DFT results

At the HSE level, orthorhombic Ca2HgAs2 (calcium mercury arsenide) (Cmc21) shows a computed band gap of 0.9 eV. According to r²SCAN, tetragonal ScMnNi2Sb2 (scandium manganese nickel antimonide) (I-42d) has a volume of 18 Å³ per atom. At the PET-MAD corrected by r²SCAN level, tetragonal MgWO4 (magnesium tungsten oxide) (I41/amd) (temperature: 1200) shows a size of the mean linear thermal expansion from 300 to 1200 K of 17.3 10⁻⁶/K. According to r²SCAN, trigonal RbScW2O8 (rubidium scandium tungsten oxide) (P-3m1) has a formation energy of -2.7 eV per atom. At the a learned potential, on a structure that the potential relaxed and DFT didn't level, Li6Mn3Sn5O16 (Pc) shows a volume by a learned potential, on a structure that it relaxed and DFT didn't of 11.31 Å³ per atom, a formation energy by a learned potential, on a structure that it relaxed and DFT didn't of -2.081 eV per atom and an energy above rivals by a learned potential, on a structure that it relaxed and DFT didn't of 44 meV per atom. At the HSE06+D3 level, orthorhombic SnF2 (tin fluoride) (Fdd2) shows a computed least direct gap of 5.14 eV and a density of 4.73 g/cm³. In the lab, SnF2 (monoclinic, C2/c) shows a density of 4.78 g/cm³ (292 K). At the r²SCAN level, orthorhombic LuHf3Rh2 intermetallic (Fmm2) shows a formation energy of -0.6 eV per atom. According to a test of r²SCAN+rVV10's magnetic order (no splitting calculated), tetragonal NaMn2SbTe (P4/nmm) has a mean altermagnetic splitting in HSE06 of 0.000 eV. At the GGA-PBE level, rhombohedral Os8IrCu intermetallic (R3m) shows a magnetic moment of 0.0 μB per atom. According to r²SCAN, GdSi2 (P6/mmm) has a bulk modulus of 88 GPa. According to HSEsol, orthorhombic BaSrI4 (barium strontium iodide) (Pmc21) has a magnetic moment of 0.0 μB per atom. According to r²SCAN, monoclinic Ru2P2SeS (P21) has a volume of 16 Å³ per atom.